Calculated properties

[DD-RSH-CAM] B20 RuSi, H in an interstitial position (H_i): r_min(H–Ru), charge state q = +1 = 1.81 Å, r_min(H–Ru), charge state q = 0 = 1.81 Å